crystal; theory; remark; equilibrium interface separation deq [Å]
tin dioxide (101)/gold(001) interface; r2SCAN+rVV10; -; 1.94
Rh(001) on Al2SiO5(001) (andalusite structure); r2SCAN+rVV10; -; 1.69
TaN-terminated ditantalum nitride (10−11)/palladium(111) interface; r2SCAN+rVV10; -; 1.88
tellurium dioxide (100)/gold(001) interface; r2SCAN+rVV10; -; 2.51
yttrium orthoaluminate (001)/chromium(110) interface; r2SCAN+rVV10; -; 1.63
baddeleyite-type hafnium oxide (111)/thallium(0001) interface; r2SCAN+rVV10; -; 2.41
Ni(001) on RuO2(110) (rutile structure); r2SCAN+rVV10; -; 1.24
Bi(0001) on Sn-ended CaSnO3(010) (orthorhombic perovskite structure); r2SCAN+rVV10; -; 2.30
Zn(0001) on Y2SiO5(−111) (X2 oxyorthosilicate structure); r2SCAN+rVV10; -; 2.23
corundum-type gallium oxide (01−12)/nickel(111) interface; r2SCAN+rVV10; -; 1.77
NiAl(110) on BaO-ended BaSnO3(001) (cubic perovskite structure); r2SCAN+rVV10; -; 2.73
magnesium gallate (001)/silver(111) interface; r2SCAN+rVV10; -; 2.63
yttrium orthosilicate (001)/nickel(001) interface; r2SCAN+rVV10; -; 2.05
Ir(001) on HfSiO4(100) (zircon structure); r2SCAN+rVV10; -; 1.93
potassium tantalate (110)/indium(101) interface; r2SCAN+rVV10; -; 2.41
Ni(001) on TiO2(101) (anatase structure); r2SCAN+rVV10; -; 1.52
Li-terminated lithium aluminate (101)/cobalt(0001) interface; r2SCAN+rVV10; -; 1.75
lanthanum indate (010)/tin(100) interface; r2SCAN+rVV10; -; 1.94
barium sulfate (001)/palladium(111) interface; r2SCAN+rVV10; -; 2.18
lithium gallate (100)/cobalt aluminide (110) interface; r2SCAN+rVV10; -; 1.75
tungsten trioxide (001)/palladium(001) interface; r2SCAN+rVV10; -; 1.65
Cd(0001) on YF3(111) (β-YF3 structure); r2SCAN+rVV10; -; 2.37
zinc blende-type silicon carbide (110)/palladium(111) interface; r2SCAN+rVV10; -; 1.94
BaO-terminated barium zirconate (001)/palladium(001) interface; r2SCAN+rVV10; -; 2.37
zinc fluoride (110)/nickel(001) interface; r2SCAN+rVV10; -; 1.64
K-terminated potassium magnesium fluoride (001)/aluminum(001) interface; r2SCAN+rVV10; the interface didn't stay intact; 2.59
polar orthorhombic hafnia-type zirconia(100)/CuAu(101) interface; r2SCAN+rVV10; -; 1.98
magnesium silicon nitride (100)/cadmium(0001) interface; r2SCAN+rVV10; -; 2.64
WC-terminated ditungsten carbide (110)/platinum(001) interface; r2SCAN+rVV10; -; 1.53
potassium magnesium fluoride (110)/aluminum(001) interface; r2SCAN+rVV10; -; 1.94
thorium dioxide (111)/potassium(110) interface; r2SCAN+rVV10; -; 2.90
Rh(001) on LaPO4(010) (monazite structure); r2SCAN+rVV10; -; 1.96